DFT results

DD-r2SCANH with spin-orbit coupling run on As4S2Se (Pnma) finished: calculated band gap = 2.89 eV